gaseous Al(OSiH3), name: (siloxo)aluminium by G0W0@ωB97X-D3(BJ)//ωB97X-D3(BJ) (remark: not checked against measurements) → binding energy of occupied level 2 (counted from the highest, with levels of like energy grouped) 11.6 eV, binding energy of occupied level 3 (counted from the highest, with levels of like energy grouped) 13.7 eV, binding energy of occupied level 4 (counted from the highest, with levels of like energy grouped) 15.3 eV, binding energy of occupied level 5 (counted from the highest, with levels of like energy grouped) 18.5 eV, binding energy of occupied level 6 (counted from the highest, with levels of like energy grouped) 30.0 eV
gaseous AlHBr2, name: dibromohydridoaluminium by G0W0@ωB97X-D3(BJ)//ωB97X-D3(BJ) (remark: not checked against measurements) → binding energy of occupied level 2 (counted from the highest, with levels of like energy grouped) 11.3 eV, binding energy of occupied level 3 (counted from the highest, with levels of like energy grouped) 11.8 eV, binding energy of occupied level 4 (counted from the highest, with levels of like energy grouped) 12.7 eV, binding energy of occupied level 5 (counted from the highest, with levels of like energy grouped) 12.7 eV, binding energy of occupied level 6 (counted from the highest, with levels of like energy grouped) 15.2 eV, binding energy of occupied level 7 (counted from the highest, with levels of like energy grouped) 24.3 eV
gaseous SbH2Me, name: dihydrido(methyl)antimony by G0W0@ωB97X-D3(BJ)//ωB97X-D3(BJ) (remark: not checked against measurements) → binding energy of occupied level 2 (counted from the highest, with levels of like energy grouped) 11.4 eV, binding energy of occupied level 3 (counted from the highest, with levels of like energy grouped) 11.9 eV, binding energy of occupied level 4 (counted from the highest, with levels of like energy grouped) 14.5 eV, binding energy of occupied level 5 (counted from the highest, with levels of like energy grouped) 17.9 eV, binding energy of occupied level 6 (counted from the highest, with levels of like energy grouped) 22.6 eV
gaseous SbCl2(SH), name: dichloro(sulfanyl)antimony by G0W0@ωB97X-D3(BJ)//ωB97X-D3(BJ) (remark: not checked against measurements) → binding energy of occupied level 2 (counted from the highest, with levels of like energy grouped) 10.3 eV, binding energy of occupied level 3 (counted from the highest, with levels of like energy grouped) 11.7 eV, binding energy of occupied level 4 (counted from the highest, with levels of like energy grouped) 12.1 eV, binding energy of occupied level 5 (counted from the highest, with levels of like energy grouped) 12.7 eV, binding energy of occupied level 6 (counted from the highest, with levels of like energy grouped) 13.1 eV, binding energy of occupied level 7 (counted from the highest, with levels of like energy grouped) 13.8 eV
gaseous ZnH(NMe2), name: (dimethylamido)hydridozinc by G0W0@ωB97X-D3(BJ)//ωB97X-D3(BJ) (remark: not checked against measurements) → binding energy of occupied level 2 (counted from the highest, with levels of like energy grouped) 11.0 eV, binding energy of occupied level 3 (counted from the highest, with levels of like energy grouped) 12.1 eV, binding energy of occupied level 4 (counted from the highest, with levels of like energy grouped) 13.0 eV, binding energy of occupied level 5 (counted from the highest, with levels of like energy grouped) 13.6 eV, binding energy of occupied level 6 (counted from the highest, with levels of like energy grouped) 14.7 eV, binding energy of occupied level 7 (counted from the highest, with levels of like energy grouped) 15.2 eV
gaseous InH(NH2)2, name: diamidohydridoindium by G0W0@ωB97X-D3(BJ)//ωB97X-D3(BJ) (remark: not checked against measurements) → binding energy of occupied level 2 (counted from the highest, with levels of like energy grouped) 9.7 eV, binding energy of occupied level 3 (counted from the highest, with levels of like energy grouped) 11.3 eV, binding energy of occupied level 4 (counted from the highest, with levels of like energy grouped) 12.0 eV, binding energy of occupied level 5 (counted from the highest, with levels of like energy grouped) 14.8 eV, binding energy of occupied level 6 (counted from the highest, with levels of like energy grouped) 15.9 eV, binding energy of occupied level 7 (counted from the highest, with levels of like energy grouped) 23.8 eV
gaseous ZnFI, name: fluoroiodozinc by G0W0@ωB97X-D3(BJ)//ωB97X-D3(BJ) (remark: not checked against measurements) → binding energy of occupied level 2 (counted from the highest, with levels of like energy grouped) 12.2 eV, binding energy of occupied level 3 (counted from the highest, with levels of like energy grouped) 13.8 eV, binding energy of occupied level 4 (counted from the highest, with levels of like energy grouped) 14.5 eV, binding energy of occupied level 5 (counted from the highest, with levels of like energy grouped) 18.7 eV, binding energy of occupied level 6 (counted from the highest, with levels of like energy grouped) 18.9 eV, binding energy of occupied level 7 (counted from the highest, with levels of like energy grouped) 21.6 eV
gaseous InMe2(vinyl), name: dimethyl(vinyl)indium by G0W0@ωB97X-D3(BJ)//ωB97X-D3(BJ) (remark: not checked against measurements) → binding energy of occupied level 2 (counted from the highest, with levels of like energy grouped) 10.0 eV, binding energy of occupied level 3 (counted from the highest, with levels of like energy grouped) 12.6 eV, binding energy of occupied level 4 (counted from the highest, with levels of like energy grouped) 13.7 eV, binding energy of occupied level 5 (counted from the highest, with levels of like energy grouped) 13.9 eV, binding energy of occupied level 6 (counted from the highest, with levels of like energy grouped) 15.4 eV, binding energy of occupied level 7 (counted from the highest, with levels of like energy grouped) 18.4 eV
gaseous Al(C5Me5)Me2, name: dimethyl(pentamethylcyclopentadienyl)aluminium by G0W0@ωB97X-D3(BJ)//ωB97X-D3(BJ) (remark: not checked against measurements) → binding energy of occupied level 2 (counted from the highest, with levels of like energy grouped) 8.3 eV, binding energy of occupied level 3 (counted from the highest, with levels of like energy grouped) 9.6 eV, binding energy of occupied level 4 (counted from the highest, with levels of like energy grouped) 10.7 eV, binding energy of occupied level 5 (counted from the highest, with levels of like energy grouped) 11.8 eV, binding energy of occupied level 6 (counted from the highest, with levels of like energy grouped) 12.7 eV, binding energy of occupied level 7 (counted from the highest, with levels of like energy grouped) 12.8 eV